Computed values

hybrid DFT (HSE06) run on cubic Ga₆Sr₄O₁₂Te (I4̄3m) finished: formation energy = -2.28 eV per atom
hybrid DFT (HSE06) run on monoclinic Ge₅Pb₃C₆ (Cm) finished: formation energy = 0.76 eV per atom
hybrid DFT (HSE06) run on Cd4HgZnSe6 (P3m1) finished: formation energy = -0.69 eV per atom
SCAN+rVV10 run on trigonal SnB₂O₃Cl₂ (P31m) finished: formation energy = -1.76 eV per atom
DFT (r2SCAN) run on rhombohedral Ca₄As₂HBr (R3̄m) finished: formation energy = -1.40 eV per atom
DFT (r2SCAN) run on In2Al3P4Sb (Cm) finished: formation energy = -0.50 eV per atom
r2SCAN+D3(BJ) run on In₂Te₅(I) (Cc) finished: formation energy = -0.31 eV per atom [lab value: In2Te5 (phase not stated): formation enthalpy = -175.3 kJ/mol, or -0.2596 eV/atom (298.15 K)]
hybrid DFT (HSE06) run on rhombohedral Al₂Ga₂BAs₅ (R3m) finished: formation energy = -0.32 eV per atom